| Formula | Symmetry | Theory | Remark | ω_max(Γ) [1/cm] |
|---|---|---|---|---|
| PI₃ (phosphorus triiodide) | P6₃, No. 173 | PET-OMat-S+D3(BJ) (machine-learned potential) | without LO-TO splitting | 294 |